Computed values

[r2SCAN] Y5BSe4 [I4/m, #87]: mass density = 5.502 g/cc, average nearest-neighbor distance ⟨dNN⟩ = 2.717 Å, unit cell dimension a = 9.045 Å, c = 5.689 Å, average B-site bond length (4 nearest neighbors) = 2.575 Å
[r2SCAN] Lu2SiSe [R-3m, #166]: mass density = 8.235 g/cc, average nearest-neighbor distance ⟨dNN⟩ = 2.813 Å, unit cell dimension a = 4.005 Å, c = 19.90 Å, average Lu-site bond length (6 nearest neighbors) = 2.847 Å
[r2SCAN] Sn4CuInNi2 [P-3m1, #164]: mass density = 8.097 g/cc, average nearest-neighbor distance ⟨dNN⟩ = 2.588 Å, unit cell dimension a = 4.204 Å, c = 10.32 Å, average In-site bond length (8 nearest neighbors) = 2.934 Å
[r2SCAN] MoCoGe [Pnma]: mass density = 9.539 g/cc, average nearest-neighbor distance ⟨dNN⟩ = 2.392 Å, unit cell dimension a = 6.126 Å, cell length b = 3.690 Å, c = 7.008 Å, average Mo-site bond length (11 nearest neighbors) = 2.739 Å
[r2SCAN] Al3Sc2SiGe [P-1, #2], P-1 order with 100% unlike pairs: mass density = 3.734 g/cc, average nearest-neighbor distance ⟨dNN⟩ = 2.574 Å, unit cell dimension a = 5.222 Å, cell length b = 7.531 Å, c = 7.532 Å
[HSE06] YSc4GaN6 [P3m1]: mass density = 5.091 g/cc, average nearest-neighbor distance ⟨dNN⟩ = 2.240 Å, unit cell dimension a = 3.203 Å, c = 15.51 Å, average Ga-site bond length (6 nearest neighbors) = 2.187 Å
[r2SCAN] Al2In2SbAs3 [Cmmm, #65]: mass density = 5.932 g/cc, average nearest-neighbor distance ⟨dNN⟩ = 2.758 Å, unit cell dimension a = 7.994 Å, cell length b = 11.27 Å, c = 3.914 Å, average Sb-site bond length (6 nearest neighbors) = 2.900 Å
[r2SCAN] ZnOsPd6 [P4/mmm]: mass density = 12.69 g/cc, average nearest-neighbor distance ⟨dNN⟩ = 2.724 Å, unit cell dimension a = 3.875 Å, c = 7.791 Å, average Os-site bond length (12 nearest neighbors) = 2.726 Å
[PBEsol] ordered CdSe0.2Te0.8 [I-4, #82]: mass density = 5.806 g/cc, average nearest-neighbor distance ⟨dNN⟩ = 2.729 Å, unit cell dimension a = 10.13 Å, c = 6.412 Å, average Cd-site bond length (4 nearest neighbors) = 2.777 Å
[HSE06] Mg5SnSe4Te2 [P3m1, #156]: mass density = 3.695 g/cc, average nearest-neighbor distance ⟨dNN⟩ = 2.643 Å, unit cell dimension a = 4.383 Å, c = 21.91 Å, average Sn-site bond length (3 nearest neighbors) = 2.853 Å
[PBEsol] Zn2MgSeTe2 [P3m1, #156]: mass density = 4.907 g/cc, average nearest-neighbor distance ⟨dNN⟩ = 2.587 Å, unit cell dimension a = 4.260 Å, c = 10.54 Å, average Mg-site bond length (4 nearest neighbors) = 2.678 Å
[r2SCAN] Ir6CrMo [P4/mmm, #123]: mass density = 18.99 g/cc, average nearest-neighbor distance ⟨dNN⟩ = 2.719 Å, unit cell dimension a = 5.438 Å, c = 3.847 Å, average Mo-site bond length (12 nearest neighbors) = 2.719 Å